First-principles data

Crystal; Space group; System; Functional; Result
GdZr2N3; P-3m1, #164; -; DFT (r2SCAN); net magnetization 0.00 Bohr magnetons per atom
Co4Ni5Al; Cmmm; (151) surface; DFT (r2SCAN); E_vac − EF 4.96 eV
Zr4Si5Se; Cmcm; -; DFT (r2SCAN); heat of formation -0.94 eV per atom
LiThCu4; F-43m, #216; -; DFT (r2SCAN); average energy of a set of vacancies 1.22 eV
KTi2N3; Cmc21; -; DFT (r2SCAN); net magnetization 0.00 Bohr magnetons per atom
Au2AsP2; C2/m, #12; -; DFT (r2SCAN); "volumetric mass density 8.78 g/cm³; E_compound − E_competing phases -31 meV per atom; E_coh 3.45 eV per atom"
Ti2TaC2Bi; P63/mmc, #194; -; DFT (r2SCAN); "volumetric mass density 9.98 g/cm³; E_compound − E_competing phases 69 meV per atom; E_coh 6.49 eV per atom; density of states at the Fermi energy 0.47 per eV per atom"
NaTa11B4Bi2; Pmmm, #47; -; DFT (r2SCAN); "E_compound − E_competing phases 70 meV per atom; density of states at the Fermi energy 0.39 per eV per atom"